Calculated properties

crystal & space group & method & result \\
\hline
Ca2Ni2Si & Immm & r2SCAN meta-GGA & imaginary part of the dielectric constant due to interband transitions at 0.5 eV 16; imaginary part of the dielectric constant due to interband transitions at 0.75 eV 15; imaginary part of the dielectric constant due to interband transitions at 1 eV 19; imaginary part of the dielectric constant due to interband transitions at 1.25 eV 21; imaginary part of the dielectric constant due to interband transitions at 1.5 eV 19; imaginary part of the dielectric constant due to interband transitions at 2 eV 13 \\
Ba2Pt9Al16 & Immm & r2SCAN meta-GGA & imaginary part of the dielectric constant due to interband transitions at 3 eV 10; imaginary part of the dielectric constant due to interband transitions at 5 eV 7.2 \\
hexagonal InNb$_{3}$B$_{2}$ & P6$_{3}$/mmc & r2SCAN meta-GGA & imaginary part of the dielectric constant due to interband transitions at 3 eV 20; imaginary part of the dielectric constant due to interband transitions at 5 eV 12 \\
BiSc8S4 & I4/m & r2SCAN meta-GGA & imaginary part of the dielectric constant due to interband transitions at 0.5 eV 59; imaginary part of the dielectric constant due to interband transitions at 0.75 eV 51; imaginary part of the dielectric constant due to interband transitions at 1 eV 36; imaginary part of the dielectric constant due to interband transitions at 1.25 eV 22; imaginary part of the dielectric constant due to interband transitions at 1.5 eV 17; imaginary part of the dielectric constant due to interband transitions at 2 eV 14 \\
orthorhombic IrCa$_{4}$Sr & Immm & r2SCAN meta-GGA & imaginary part of the dielectric constant due to interband transitions at 3 eV 4.0; imaginary part of the dielectric constant due to interband transitions at 5 eV 2.7 \\
Yb3Si5 & P-62m & r2SCAN meta-GGA & imaginary part of the dielectric constant due to interband transitions at 0.5 eV 44; imaginary part of the dielectric constant due to interband transitions at 0.75 eV 42; imaginary part of the dielectric constant due to interband transitions at 1 eV 22; imaginary part of the dielectric constant due to interband transitions at 1.25 eV 19; imaginary part of the dielectric constant due to interband transitions at 1.5 eV 22; imaginary part of the dielectric constant due to interband transitions at 2 eV 17 \\
Ba2BiSb & Amm2 & r2SCAN+rVV10 & imaginary part of the dielectric constant due to interband transitions at 0.5 eV 4.7; imaginary part of the dielectric constant due to interband transitions at 0.75 eV 2.5; imaginary part of the dielectric constant due to interband transitions at 1 eV 3.8; imaginary part of the dielectric constant due to interband transitions at 1.25 eV 4.3; imaginary part of the dielectric constant due to interband transitions at 1.5 eV 3.4; imaginary part of the dielectric constant due to interband transitions at 2 eV 10 \\
SrCo2Ga & R-3m & r2SCAN meta-GGA & imaginary part of the dielectric constant due to interband transitions at 0.5 eV 3.9; imaginary part of the dielectric constant due to interband transitions at 0.75 eV 7.1; imaginary part of the dielectric constant due to interband transitions at 1 eV 12; imaginary part of the dielectric constant due to interband transitions at 1.25 eV 22; imaginary part of the dielectric constant due to interband transitions at 1.5 eV 22; imaginary part of the dielectric constant due to interband transitions at 2 eV 13 \\
cubic Pd$_{7}$Sc$_{4}$Ge$_{6}$ & Im$\bar{3}$m & r2SCAN meta-GGA & imaginary part of the dielectric constant due to interband transitions at 3 eV 13; imaginary part of the dielectric constant due to interband transitions at 5 eV 8.0 \\
tetragonal InIr$_{4}$Sc$_{5}$ & P4/mmm & r2SCAN meta-GGA & imaginary part of the dielectric constant due to interband transitions at 3 eV 11; imaginary part of the dielectric constant due to interband transitions at 5 eV 16 \\
orthorhombic Au$_{2}$Cu$_{2}$Pt & Cmmm & r2SCAN meta-GGA & imaginary part of the dielectric constant due to interband transitions at 3 eV 11; imaginary part of the dielectric constant due to interband transitions at 5 eV 5.7 \\
tetragonal Al$_{3}$Co$_{4}$Ti & I4/mmm & r2SCAN meta-GGA & imaginary part of the dielectric constant due to interband transitions at 3 eV 17; imaginary part of the dielectric constant due to interband transitions at 5 eV 9.0 \\
hexagonal Al$_{9}$Co$_{2}$Ba & P6/mmm & r2SCAN meta-GGA & imaginary part of the dielectric constant due to interband transitions at 3 eV 20; imaginary part of the dielectric constant due to interband transitions at 5 eV 7.3 \\
orthorhombic AuTi$_{4}$C$_{2}$ & Cmcm & r2SCAN meta-GGA & imaginary part of the dielectric constant due to interband transitions at 0.5 eV 54; imaginary part of the dielectric constant due to interband transitions at 0.75 eV 45; imaginary part of the dielectric constant due to interband transitions at 1 eV 36; imaginary part of the dielectric constant due to interband transitions at 1.25 eV 24; imaginary part of the dielectric constant due to interband transitions at 1.5 eV 17; imaginary part of the dielectric constant due to interband transitions at 2 eV 15 \\
orthorhombic Ni$_{2}$La$_{4}$C$_{5}$ & Pmm2 & r2SCAN meta-GGA & imaginary part of the dielectric constant due to interband transitions at 3 eV 9.4; imaginary part of the dielectric constant due to interband transitions at 5 eV 6.4 \\
Cr1 O4 Ru1 & No. 109 & r2SCAN+U & imaginary part of the dielectric constant due to interband transitions at 0.5 eV 1.4; imaginary part of the dielectric constant due to interband transitions at 0.75 eV 9.8; imaginary part of the dielectric constant due to interband transitions at 1 eV 12; imaginary part of the dielectric constant due to interband transitions at 1.25 eV 13; imaginary part of the dielectric constant due to interband transitions at 1.5 eV 11; imaginary part of the dielectric constant due to interband transitions at 2 eV 6.4 \\